Calculated properties

adsorbate-free monoclinic ZrO₂(1̄11) surface, ordered monolayer of the phosphonic acid C6H2F5O3P (R-PO(OH)2 → RPO3H* + H*, R = pentafluorophenyl, H* on a surface anion)
functional: BEEF-vdW on rev-vdW-DF2 geometries
remark: this kind of calculation missed its lab check; at one density or more, protons moved, so the layer isn't quite the equation's product
surface density that minimises the energy per molecule, of the two values 2.25 and 3.38: 2.25 molecules/nm²